Simulation summary

We ran PBE on a neutral H interstitial in NbW2 in I4/mmm (under -1.6% of biaxial strain in the (001) plane, 27-atom cell) and found that its density of states within about 0.4 eV of the Fermi level is 0.412 states/eV per atom.

When Bi on the Ta site (Bi_Ta) (3-fold site) in TiTaN2 in P-6 (doped with 11.1% bismuth) is calculated with PBE, the density of states within about 0.4 eV of the Fermi level is 0.346 states/eV per atom.

When Pt3NiGeSi3 in Pm is calculated with PBE, the density of states within about 0.4 eV of the Fermi level is 0.297 states/eV per atom.

We ran r2SCAN on TiSiGe in C2/m and found that its density of states within about 0.4 eV of the Fermi level is 0.293 states/eV per atom.